Calculated properties

| formula | symmetry | system | method | remark | result |
|---|---|---|---|---|---|
| cesium indium bromide (Cs3In2Br9) | P6_3/mmc, #194 | - | r2SCAN and r2SCAN+rVV10 | - | ε_s 6.6 |
| magnesium gallium aluminum selenide (MgGaAlSe4) | I-4, #82 | electrons as charge carriers | HSE06 + spin-orbit coupling | - | peak thermoelectric power factor per relaxation time at 300 K 8.1 ×10¹⁰ W/(m K² s); peak thermoelectric power factor per relaxation time at 600 K 26 ×10¹⁰ W/(m K² s); peak thermoelectric power factor per relaxation time at 900 K 47 ×10¹⁰ W/(m K² s) |
| vanadium chromium carbide (V2Cr2C3) | C2/m, #12 | - | r2SCAN meta-GGA | - | % change in a per 1% change in cell volume 0.35; percent change in lattice parameter b per 1% change in volume 0.32; linear strain along c (%) per 1% increase in volume 0.36 |
| niobium gallium carbide | R3m, #160 | - | r2SCAN meta-GGA | - | temperature coefficient of resistance (TCR) at 300 K 0.41 % per K; electrical resistivity at 77 K 2.4 μΩ-cm; 8 nm wire resistivity at 300 K along the best of three axes 23 μΩ-cm; current-weighted electron mean free path at 300 K 7.0 nm; Drude lifetime τ_D at T = 300 K 11 fs; electronic thermal conductivity from the Wiedemann–Franz law at 300 K 36 W/m-K |
| CrPSe4 | C2/m, #12 | - | r2SCAN+rVV10 | - | mean onsite force constant of the chromium atoms 172 N/m; mean onsite force constant of the phosphorus atoms 269 N/m; mean onsite force constant of the selenium atoms 132 N/m |
| SrCdB2O5 | C2/c, #15 | 600 K | r2SCAN meta-GGA | - | 3rd-order/2nd-order force ratio in percent for thermal displacements with classical statistics 20; 4ph percentage of the scattering rate of heat-carrying modes 24; coherence contribution to lattice thermal conductivity in percent 43 |
| EuCl3 | P21/m | - | r2SCAN+rVV10 | - | phonon band center 151 cm^-1; Debye temperature θ_D from the average phonon frequency 289 K; maximum phonon gap 0 cm^-1; zero-point vibrational energy (ZPVE) 28.0 meV per atom; specific heat c_v at 298 K 0.368 J/g·K |
| Zn2GeSiAs4 | I-4, #82 | holes | HSE06 + spin-orbit coupling | - | (PF/τ)_max (300 K, abs(S) ≥ 100 μV/K) 6.9 ×10¹⁰ W/(m K² s); (PF/τ)_max (600 K, abs(S) ≥ 100 μV/K) 29 ×10¹⁰ W/(m K² s) |
| BiB2O4F | P32 | - | r2SCAN meta-GGA | - | rms atomic displacement of bismuth per Cartesian direction at 298 K 0.073 Å; rms atomic displacement of boron per Cartesian direction at 298 K 0.072 Å; rms atomic displacement of oxygen per Cartesian direction at 298 K 0.085 Å; rms atomic displacement of fluorine per Cartesian direction at 298 K 0.117 Å |
| yttrium phosphide (YP7) | P2_1/c, #14 | holes | HSE06 + spin-orbit coupling | - | 600 K Seebeck coefficient when doped to 1e+18 carriers per cubic centimeter 653 uV/K; 600 K Seebeck coefficient when doped to 1e+19 carriers per cubic centimeter 455 uV/K; 600 K Seebeck coefficient when doped to 1e+20 carriers per cubic centimeter 259 uV/K; 600 K Seebeck coefficient when doped to 1e+21 carriers per cubic centimeter 82 uV/K |
| Sr2Fe3O3Se2 | Pbam | at 600 K | r2SCAN meta-GGA | - | frequency ω at which the normalized cumulative κ_L reaches 50% 59 cm^-1; frequency ω at which the normalized cumulative κ_L reaches 90% 230 cm^-1 |
| Ba5As2O2 | Ima2 | holes | HSE06 + spin-orbit coupling | - | peak thermoelectric power factor per relaxation time at 300 K 11 ×10¹⁰ W/(m K² s); peak thermoelectric power factor per relaxation time at 600 K 16 ×10¹⁰ W/(m K² s); peak thermoelectric power factor per relaxation time at 900 K 19 ×10¹⁰ W/(m K² s) |
| bismuth selenide (Bi3Se4) | R-3m, #166 | 300 K | r2SCAN+rVV10 | - | median MFP of heat-carrying phonons 9.3 nm; median v_g of heat-carrying phonons 1.3 km s⁻¹; median lifetime of the phonons responsible for heat conduction 6.1 ps |
| BPS4 | I222 | holes | HSE06 + spin-orbit coupling | - | 600 K Seebeck coefficient when doped to 1e+18 carriers per cubic centimeter 716 uV/K; 600 K Seebeck coefficient when doped to 1e+19 carriers per cubic centimeter 518 uV/K; 600 K Seebeck coefficient when doped to 1e+20 carriers per cubic centimeter 321 uV/K; 600 K Seebeck coefficient when doped to 1e+21 carriers per cubic centimeter 133 uV/K |
| copper(III) oxide | R-3c, #167 | 600 K | r2SCAN meta-GGA | - | frequency ω at which the normalized cumulative κ_L reaches 50% 102 cm^-1; frequency ω at which the normalized cumulative κ_L reaches 90% 242 cm^-1 |
| La3Au3Bi4 | I-43d | holes | HSE06 + spin-orbit coupling | - | 600 K Seebeck coefficient when doped to 1e+18 carriers per cubic centimeter -166 uV/K; 600 K Seebeck coefficient when doped to 1e+19 carriers per cubic centimeter 416 uV/K; 600 K Seebeck coefficient when doped to 1e+20 carriers per cubic centimeter 291 uV/K; 600 K Seebeck coefficient when doped to 1e+21 carriers per cubic centimeter 104 uV/K |
| SrYCuTe2Se | Cmcm, #63 | - | HSE06 + spin-orbit coupling | - | intrinsic Seebeck coefficient at 600 K with DOS scattering -164 uV/K; intrinsic Seebeck coefficient at 900 K with DOS scattering -232 uV/K |
| B4CO4 | I-4, #82 | - | r2SCAN meta-GGA | - | clamped-ion dielectric permittivity ε(∞) 3.63; ionic permittivity 3.89; n 1.91; birefringence 0.011; below-gap reflectance 0.097; electronic dipole polarizability 6.69 Å³ per formula unit |
| intermetallic YAg2 | I4/mmm, #139 | - | r2SCAN meta-GGA | - | mean onsite force constant of the yttrium atoms 110 N/m; mean onsite force constant of the silver atoms 58 N/m |
| Na2MgSiO4 | Pc, #7 | 600 K | r2SCAN meta-GGA | - | a-axis κ_ph within one 100 nm crystallite 2.6 W/m-K; single-grain lattice thermal conductivity κ_l (b axis, 100 nm grain) 2.2 W/m-K; lattice thermal conductivity along the c axis within a single 100 nm grain 2.9 W/m-K |
| 2H-chromium diselenide | - | 300 K | r2SCAN+rVV10 | - | median velocity of phonons carrying heat along the best-conducting direction 2.3 km s⁻¹; median relaxation time τ of the heat carriers in the direction of maximum thermal conductivity 31 ps |
| Na2Mg(SeO4)2·2H2O | P-1, #2 | holes | r2SCAN + spin-orbit coupling | The holes are so heavy that they may hop rather than move in bands, which the calculation assumes | 600 K Seebeck coefficient when doped to 1e+18 carriers per cubic centimeter 834 uV/K; 600 K Seebeck coefficient when doped to 1e+19 carriers per cubic centimeter 635 uV/K; 600 K Seebeck coefficient when doped to 1e+20 carriers per cubic centimeter 437 uV/K; 600 K Seebeck coefficient when doped to 1e+21 carriers per cubic centimeter 243 uV/K |
| lanthanum tungsten oxide (La2WO6) | Pmn2_1, #31 | 300 K | r2SCAN meta-GGA | - | lattice thermal conductivity 1.5 W/m-K; lattice thermal conductivity κ_pure of isotopically pure material 1.5 W/m-K; lattice thermal conductivity at a grain size of 100 nm 1.2 W/m-K; thermal diffusivity of the lattice 0.69 mm²/s; volumetric heat capacity at constant volume 2.17 MJ/(m³ K); heat-capacity-weighted anharmonic linewidth-to-frequency ratio in percent 3.8 |
| CsMnF4·2H2O | C2/c, #15 | - | r2SCAN+U and HSE06 | - | clamped-ion dielectric permittivity ε(∞) 2.16; ionic permittivity 2.86; n 1.47; birefringence 0.052; below-gap reflectance 0.036; electronic dipole polarizability 10.3 Å³ per formula unit |